Calculated properties

When δ-AuSn (space group P63/mmc) is calculated with DFT-r2SCAN, the theoretical bandgap is 0.00 eV. In experiments on it, the band gap is 0 eV (B8_1, a metal, no gap).